Task: estimate the B2GP-PLYP-D3(BJ)//ωB97X-D3(BJ) result for the reaction AsHI(g) → AsH(g) + I(g) (remark: not checked against measurements).
Answer: energy required to break the bond at T = 0 K 2.04 eV

Q: What does B2GP-PLYP-D3(BJ)//ωB97X-D3(BJ) give for the loss of CO from ZrF4(CO) to give ZrF4 in the gas phase (remark: not checked against measurements)?
A: The energy required to break the bond at T = 0 K is 0.32 eV.

Q: What does ωB97M-V//ωB97X-D3(BJ) give for the gas-phase dissociation Si(NMe2)2(OMe) → Si(NMe2)(OMe) + NMe2 (remark: not checked against measurements)?
A: The energy required to break the bond at T = 0 K is 1.73 eV.

Q: What does PBE0-D3(BJ)//ωB97X-D3(BJ) give for the reaction RuI(CO)4(g) → Ru(CO)4(g) + I(g) (remark: not checked against measurements)?
A: The energy required to break the bond at T = 0 K is 2.00 eV.